Calculated properties

| Crystal | System | Functional | Remark | Result |
|---|---|---|---|---|
| amorphous In-Zn-O with In:Zn = 5:1 | In atom (bonded to 5 O; 3.80 Å from the defect) at an O vacancy (charge +2; the missing O was bonded to 3 In; nearest metals In at 2.2 Å, In at 2.4 Å, In at 2.7 Å, Zn at 2.9 Å and In at 3.4 Å) | HSE06 on r2SCAN geometries | such values missed their lab check, which had only other elements; a learned potential made the glass | C_Q (e²qQ/h) of ¹¹⁵In 127 MHz |
| amorphous In-Ga oxide (In:Ga = 1:1) | In atom (with a share of the trapped electrons; neighbours O at 2.12 and 2.22 Å; nearest metal Ga at 3.09 Å; 2.48 Å from the defect) at an O vacancy holding one H (charge -1; as H on metal; the missing O was bonded to 2 In and 1 Ga; nearest metals Ga at 1.9 Å, In at 2.3 Å, In at 2.5 Å, In at 3.6 Å and Ga at 3.7 Å) | HSE06 on r2SCAN geometries | such values missed their lab check, which had only other elements; a learned potential made the glass; it may ionize in a larger cell; metals trap two of the electrons, and in HSE06 such forms are almost never as stable as charge +1; the sign means little, as η is near 1 | C_Q (e²qQ/h) of ¹¹⁵In 376 MHz; electric field gradient asymmetry parameter 0.88 |
| amorphous In-Zn oxide (In:Zn = 2:1) | In atom (bonded to 6 O; 3.58 Å from the defect) at an O vacancy with one H 3.7 Å away (charge -1; as H on metal; the missing O was bonded to 1 In and 2 Zn; the metals nearest to the vacant site are Zn at 1.7 Å, In at 1.8 Å, Zn at 1.8 Å, Zn at 3.0 Å and In at 3.4 Å) | DFT-r2SCAN | such values missed their lab check, which had only other elements; a learned potential made the glass; it may ionize in a larger cell; metals trap two of the electrons, and in HSE06 such forms are almost never as stable as charge +1 | C_Q (e²qQ/h) of ¹¹⁵In -151 MHz; electric field gradient asymmetry parameter 0.40 |
| amorphous oxide with a metal composition of In:Ga:Zn = 3:1:1 | In atom (bonded to 5 O; 3.61 Å from the defect) at an O vacancy with one H 2.9 Å away (charge -1; as H on metal; the missing O was bonded to 2 In, 1 Ga and 1 Zn; the metals nearest to the vacant site are In at 1.4 Å, Ga at 1.7 Å, In at 2.5 Å, Zn at 2.5 Å and In at 3.6 Å) | HSE06 on r2SCAN geometries | such values missed their lab check, which had only other elements; a learned potential made the glass; metals trap two of the electrons, and in HSE06 such forms are almost never as stable as charge +1 | C_Q (e²qQ/h) of ¹¹⁵In -266 MHz |
| amorphous oxide with a metal composition of In:Ga:Zn = 2:3:1 | In atom (bonded to 5 O; 3.42 Å from the defect) at an O vacancy holding two H (charge +2; as one H on metal and a hydroxyl; the missing O was bonded to 1 In and 2 Ga; nearest metals Ga at 1.9 Å, In at 2.1 Å, Ga at 2.5 Å, In at 3.1 Å and Ga at 3.5 Å) | HSE06 on r2SCAN geometries | such values missed their lab check, which had only other elements; a learned potential made the glass | C_Q (e²qQ/h) of ¹¹⁵In 183 MHz |
| amorphous oxide with a metal composition of In:Ga:Zn = 4:1:1 | In atom (neighbours O at 2.09, 2.11, 2.16 and 2.25 Å; H at 1.77 Å; nearest metal In at 3.21 Å; 1.77 Å from the defect) at interstitial H (charge -1; as H on metal; nearest metals In at 1.8 Å, Zn at 2.0 Å, In at 2.6 Å, Ga at 3.0 Å and Ga at 3.2 Å) | LAK on r2SCAN geometries | such values missed their lab check, which had only other elements; a learned potential made the glass; usually not the lowest form at this charge | C_Q (e²qQ/h) of ¹¹⁵In -350 MHz; electric field gradient asymmetry parameter 0.82 |
| amorphous In-Ga-O with In:Ga = 2:1 | In atom (bonded to 5 O at 2.07 to 2.19 Å), defect-free, quenched sample 6 | LAK on r2SCAN geometries | such values missed their lab check, which had only other elements; a learned potential made the glass | C_Q (e²qQ/h) of ¹¹⁵In -202 MHz |
| amorphous In-Zn-O with In:Zn = 1:2 | In atom (bonded to 6 O at 2.11 to 2.29 Å), defect-free, quenched sample 6 | LAK on r2SCAN geometries | such values missed their lab check, which had only other elements; a learned potential made the glass | C_Q (e²qQ/h) of ¹¹⁵In -135 MHz |
| amorphous In-Ga oxide (In:Ga = 3:1) | In atom (bonded to 6 O at 2.07 to 2.35 Å), defect-free, quenched sample 5 | LAK on r2SCAN geometries | such values missed their lab check, which had only other elements; a learned potential made the glass | C_Q (e²qQ/h) of ¹¹⁵In -205 MHz |
| amorphous In-Ga-O with In:Ga = 1:2 | In atom (bonded to 6 O; 3.02 Å from the defect) at interstitial H (charge +1; as a hydroxyl; nearest metals Ga at 2.4 Å, In at 2.6 Å, In at 2.7 Å, In at 3.0 Å and Ga at 3.1 Å) | DFT-r2SCAN | such values missed their lab check, which had only other elements; a learned potential made the glass | C_Q (e²qQ/h) of ¹¹⁵In 283 MHz; electric field gradient asymmetry parameter 0.82 |
| amorphous oxide with a metal composition of In:Ga:Zn = 10:1:1 | In atom (bonded to 6 O; 3.75 Å from the defect) at interstitial H (charge -1; as a hydroxyl; nearest metals In at 2.4 Å, In at 2.7 Å, In at 2.8 Å, Ga at 2.9 Å and In at 3.4 Å) | LAK on r2SCAN geometries | such values missed their lab check, which had only other elements; a learned potential made the glass; the structure isn't a minimum in HSE06; it may ionize in a larger cell; metals trap two of the electrons, and in HSE06 such forms are almost never as stable as charge +1; includes a lasting rearrangement of the glass | C_Q (e²qQ/h) of ¹¹⁵In 153 MHz |
| amorphous oxide with a metal composition of In:Ga:Zn = 2:1:2 | In atom (bonded to 5 O; 2.25 Å from the defect) at an O vacancy (charge +2; the missing O was bonded to 3 In and 1 Zn; nearest metals Zn at 2.0 Å, In at 2.2 Å, In at 2.6 Å, Zn at 2.8 Å and In at 3.2 Å) | DFT-r2SCAN | such values missed their lab check, which had only other elements; a learned potential made the glass | C_Q (e²qQ/h) of ¹¹⁵In 215 MHz; electric field gradient asymmetry parameter 0.40 |
| amorphous-phase In2O3 | In atom (with a share of the trapped electrons; neighbours O at 2.13, 2.23, 2.27 and 2.31 Å; nearest metal In at 2.85 Å; 1.89 Å from the defect) at an O vacancy holding one H (charge -1; as H on metal; the missing O was bonded to 3 In; nearest metals In at 1.7 Å, In at 1.9 Å, In at 2.2 Å, In at 3.3 Å and In at 3.7 Å) | LAK on r2SCAN geometries | such values missed their lab check, which had only other elements; a learned potential made the glass; the structure isn't a minimum in HSE06; it may ionize in a larger cell; metals trap two of the electrons, and in HSE06 such forms are almost never as stable as charge +1 | C_Q (e²qQ/h) of ¹¹⁵In 215 MHz; electric field gradient asymmetry parameter 0.71 |